When bis(cyclopentadienyl)dihydridomolybdenum adsorbed on a full inhibitor layer of acetic acid (bound by AcOH + NH2* → C2H3O2* + NH3; 4.3 per nm²) on NH2/NH-terminated amorphous Si3N4 (4.3 NH2/nm², 4.3 NH/nm²) (1.16 nm² cell) is calculated with HSE06-D3(BJ)//r²SCAN+rVV10 (remark: not checked against measurements; one patch of a glass that a learned potential made; the slab has a lower form), the ΔE_ads for the molecularly adsorbed state (negative = stable) is -0.91 eV.
We ran transition-state theory on rev-vdW-DF2//r²SCAN+rVV10 on the reaction O-H* + MoCl5 → O-MoCl4* + HCl at a full inhibitor layer of acetylacetone (enol) (bound by Hacac + OH* → C5H7O2* + H2O; 3.3 per nm²) on a-HfO2 with a surface OH coverage of 6.7 per nm² (1.19 nm² cell, gas at 10 Pa) (remark: not checked against measurements; from a constrained structure, not a true saddle; one patch of a glass that a learned potential made; with estimated vibrations) and found that its log10 of the reaction probability at 400 °C is -8.2.
When the reaction Ta(NtBu)(NMe2)3 → Ta(NtBu)(NMe2)2* + NMe2* (Ta(NtBu)(NMe2)3 = (tert-butylimido)tris(dimethylamido)tantalum) on bare (111) face of copper (1.48 nm² cell) is calculated with r²SCAN+rVV10, the Bader partial charge on the reacting Cu atom in the transition-state structure is 0.16 e, the Bader partial charge on the reacting Ta atom in the transition-state structure is 2.25 e and the Bader partial charge on the reacting N atom in the transition-state structure is -1.14 e.
We ran transition-state theory on HSE06-D3(BJ)//r²SCAN+rVV10 on the reaction O-[C6H11]* + MoCl5 → O-MoCl4* + [C6H11]Cl* at a full inhibitor layer of 3-hexyne (bound by hexyne + H* → C6H11*; 2.8 per nm²) on wurtzite CoO(0001) with 5.7 bridging OH per nm² (a model of cobalt's native oxide) (1.40 nm² cell, gas at 10 Pa) (remark: not checked against measurements; a higher saddle may lie on the way; an unconfirmed saddle; its electronic state is in doubt; other bonds change too; the adsorbed precursor is ionized, so this holds only at about one per cell; with estimated vibrations) and found that its log10 of the first-order rate constant for reaction of the adsorbed species, in s⁻¹, at 400 °C is -4.8.
We ran transition-state theory on optB88-vdW//r²SCAN+rVV10 on the reaction Co(CO)3(NO) → O* + C3CoNO3* on bare (0001) face of cobalt (0.84 nm² cell, gas at 10 Pa) (remark: r2SCAN+rVV10 missed its lab check on sticking probabilities; with estimated vibrations) and found that its log10(r_net / s⁻¹) per site at 150 °C, competing reactions neglected is 4.3, its log10(r_net / s⁻¹) per site at 250 °C, competing reactions neglected is 4.2, its log10(r_net / s⁻¹) per site at 350 °C, competing reactions neglected is 4.2 and its log10(r_net / s⁻¹) per site at 450 °C, competing reactions neglected is 4.2.
We ran optB88-vdW//r²SCAN+rVV10 on the reaction Mo(CO)6 → Mo(CO)5* + CO* at a full inhibitor layer of 1-octanethiol (bound by OctSH → C8H17S* + ½ H2; 5.6 per nm²) on bare TiN(100) (1.78 nm² cell) (remark: not checked against measurements; from a constrained structure, not a true saddle; other bonds change too) and found that its ETS relative to the separated reactants is 8.41 eV, its ETS − EIS, with the adsorbed state as initial state (IS) is 8.84 eV and its shift of the transition-state energy by the inhibitor, inhibited less uninhibited surface, each at its best site is 9.23 eV.
We ran RPBE//r²SCAN+rVV10 on the reaction Mo(cht)(CO)3 → Mo(cht)(CO)2* + CO* (Mo(cht)(CO)3 = tricarbonyl(cycloheptatriene)molybdenum) on distorted bare cubic TaN(100) surface (1.54 nm² cell) (remark: not checked against measurements; a structure isn't fully relaxed; its electronic state is in doubt; the ideal slab's distortion is peculiar to this cell) and found that its ΔE_rxn (separated reactants → adsorbed products, surface annealed) is -0.12 eV.
We ran transition-state theory on r²SCAN+rVV10 on the reaction Mo(PhEt)2 → Mo(PhEt)* + PhEt (Mo(PhEt)2 = bis(ethylbenzene)molybdenum) on α-cristobalite SiO2(101) with 4.9 Cl per nm² (1.63 nm² cell, gas at 10 Pa) (remark: this method missed its lab check on sticking probabilities; a higher saddle may lie on the way; a lower path may exist; an upper limit) and found that its log10(r_net / s⁻¹) per site at 150 °C, competing reactions neglected is -24.6, its log10(r_net / s⁻¹) per site at 250 °C, competing reactions neglected is -20.0, its log10(r_net / s⁻¹) per site at 350 °C, competing reactions neglected is -16.9 and its log10(r_net / s⁻¹) per site at 450 °C, competing reactions neglected is -14.6.
We ran rev-vdW-DF2//r²SCAN+rVV10 on the reaction SiH3Cl → SiH3* + Cl* (with one of the surface's OH pulled off it and onto the Si in the product's settled form, so that the unit has no bond to the surface) on a-Al2O3 with a surface OH coverage of 7.2 per nm² (1.11 nm² cell) (remark: r2SCAN+rVV10 missed its lab check on barriers; a lower path may exist; one patch of a glass that a learned potential made; the slab has a lower form) and found that its ETS relative to the separated reactants is 0.30 eV.
We ran transition-state theory on r²SCAN+rVV10 on the reaction Si-H* + RuCp2 → Si-Ru(C5H5)* + CpH (with further changes of bonds; RuCp2 = bis(cyclopentadienyl)ruthenium) on Si(100)-(2×1):OH,H (one pair per dimer, OH confined to one side of the dimer row) (1.18 nm² cell, gas at 10 Pa) (remark: this method missed its lab check on sticking probabilities) and found that its log10 of the forward prefactor in s⁻¹ at 250 °C, with the adsorbed state as the initial state is 13.6 and its log10 of the first-order rate constant for reaction of the adsorbed species, in s⁻¹, at 250 °C is -9.4.
When tetrakis(dimethylamido)hafnium adsorbed on hydroxylated (0001) surface of hexagonal La2O3 with 10.0 OH groups per nm² (1.20 nm² cell) is calculated with transition-state theory on ωB97M-V//r²SCAN+rVV10 (remark: not checked against measurements; includes a rearrangement of the surface; the slab has a lower form; the surface has many forms, and lower ones may exist), the Arrhenius activation energy of molecular desorption at 250 °C is 2.06 eV, the lg(k_des/s⁻¹), molecular desorption, T = 150 °C is 0.3, the lg(k_des/s⁻¹), molecular desorption, T = 250 °C is 5.0, the lg(k_des/s⁻¹), molecular desorption, T = 350 °C is 8.2 and the lg(k_des/s⁻¹), molecular desorption, T = 450 °C is 10.4.
We ran transition-state theory on optB88-vdW//r²SCAN+rVV10 on the reaction Ru(EtCp)2 → C14H17Ru* + H* (by C-H scission; Ru(EtCp)2 = bis(ethylcyclopentadienyl)ruthenium) at a full inhibitor layer of (diethylamino)trimethylsilane (bound by SiMe3(NEt2) → SiC7H18N* + ½ H2; 1.9 per nm²), less one molecule per cell, on bare Ru(0001) (1.57 nm² cell, gas at 10 Pa) (remark: not checked against measurements; an unconfirmed saddle; the inhibitors move aside, over an unknown barrier; with estimated vibrations) and found that its Arrhenius activation energy for reaction from the adsorbed state (250 °C) is 0.97 eV, its log10 of the first-order rate constant for reaction of the adsorbed species, in s⁻¹, at 250 °C is 3.7, its log10 of the back-reaction rate constant in s⁻¹ at 250 °C is 7.3 and its log10 of the reaction probability at 250 °C is 0.0.
We ran optB88-vdW//r²SCAN+rVV10 on the reaction [C4H9S]* + MoCl5 → Cl* + [C4H9S]MoCl4 at a full inhibitor layer of butanethiol (bound by BuSH → C4H9S* + ½ H2; 5.0 per nm²) on Mo(110) surface covered by half a monolayer of oxygen on triply coordinated sites in a (2×1) pattern (1.82 nm² cell) (remark: not checked against measurements; an unconfirmed saddle) and found that its ETS relative to the separated reactants is 0.08 eV.
When the reaction Hf(NMe2)4 → C8H23HfN4* + H* (by C-H scission; Hf(NMe2)4 = tetrakis(dimethylamido)hafnium) at a full inhibitor layer of butanethiol (bound by BuSH → C4H9S* + ½ H2; 6.5 per nm²) on bare NiAl(110) (0.92 nm² cell) is calculated with optB88-vdW//r²SCAN+rVV10 (remark: not checked against measurements; a surface atom is drawn up, over an unknown barrier; from a constrained structure, not a true saddle; the inhibitors move aside, over an unknown barrier), the ETS relative to the separated reactants is 5.96 eV and the shift of the transition-state energy by the inhibitor, inhibited less uninhibited surface, each at its best site is 7.19 eV.
We ran rev-vdW-DF2//r²SCAN+rVV10 on the reaction N-H* + Ru(EtCp)2 → N-Ru(EtCp)* + EtCpH (Ru(EtCp)2 = bis(ethylcyclopentadienyl)ruthenium) at a full inhibitor layer of (dimethylamino)trimethylsilane (bound by SiMe3(NMe2) + H* → SiC3H9* + C2H7N; 2.5 per nm²) on amorphous Si2N2O functionalized with NH2 at 1.7/nm², OH at 3.4/nm² and NH at 3.4/nm² (1.18 nm² cell) (remark: not checked against measurements; its edge-sharing tetrahedra may be unusually reactive; one patch of a glass that a learned potential made; the slab has a lower form) and found that its energy change of reaction from isolated reactants to adsorbed products is 2.48 eV and its overall energy change of reaction from isolated reactants to isolated products is 2.87 eV.
When H2 adsorbed on Cu2O(100) with 5.6 bridging OH per nm² (a model of copper's native oxide), carrying the product of O-H* + Ru(EtCp)(NC4H4) → O-Ru(EtCp)* + pyrrole (1.43 nm² cell) is calculated with transition-state theory on r²SCAN+rVV10 (remark: not checked against measurements; the precursor's own reaction is doubtful), the Arrhenius activation energy of molecular desorption at 250 °C is 0.03 eV, the log10 of the pre-exponential factor for molecular desorption in s⁻¹ at 250 °C is 13.2, the lg(k_des/s⁻¹), molecular desorption, T = 150 °C is 12.8, the lg(k_des/s⁻¹), molecular desorption, T = 250 °C is 12.9, the lg(k_des/s⁻¹), molecular desorption, T = 350 °C is 12.9 and the lg(k_des/s⁻¹), molecular desorption, T = 450 °C is 12.9.